With PET-MAD-S 1.6 (machine-learned potential), we obtain for Sn2GePb in P3m1 a C44 of 16.19 GPa.
With rVV10, we obtain for WAg in Cmmm (P = 7.5 GPa) a theoretical E_gap of 0.0 eV.
With GFN1-xTB (tight binding), we obtain for wurtzite indium arsenide in P6_3mc a Voigt–Reuss–Hill shear modulus of 14.65 GPa, an E_Hill of 40.25 GPa, a C11 of 73.60 GPa, a C12 of 44.41 GPa, a C13 of 37.86 GPa and a C33 of 90.75 GPa. Measurements on InAs (F-43m) find a shear modulus of 28 GPa and a Young's modulus of 74 GPa.
With GGA-PBEsol, we obtain for ordered Al0.25Ga0.75N in P3m1 (-2.25% strain along [11-20], no Poisson relaxation) an electron effective mass m* of 0.21 mₑ.
With GGA-PBEsol, we obtain for MoAg in Pmma a min. optical phonon freq. at Γ (imag. as negative) of -107.3 cm^-1.
With GGA-PBEsol, we obtain for CSi3 in P-4m2 (under +1.5% shear between [100] and [001]) a theoretical E_gap of 0.0 eV.
With GGA-PBEsol, we obtain for Sc2InGaO6 in P-3m1 (-0.8% biaxial strain in the (0001) plane) an electron effective mass m* of 0.29 mₑ.
With optB88-vdW, we obtain for HgZnSSe in R3m (P = 1 GPa) a cell volume per atom of 24 Å3/atom.
With SevenNet-l3i5 (machine-learned potential), we obtain for SnLa2TiO6 in R-3 a formation energy per atom of -2.8 eV atom⁻¹.
With r2SCAN+rVV10, we obtain for HfZrSnO6 in P3m1 (P = 10 GPa) an electron effective mass m* of 0.75 mₑ.
With rSCAN, we obtain for Ta5NbC6 in P-6 a density of states within about 0.4 eV of the Fermi energy of 0.442 states/eV per atom.
With PBE+D3(BJ), we obtain for CdZn3O4 in P4mm a density ρ of 6.350 g cm⁻³, an avg. NN distance r_NN of 2.052 Å, a lattice constant a of 3.951 Å, a lattice constant c of 6.240 Å and an avg. NN distance at the Zn site (4 neighbors) of 2.047 Å.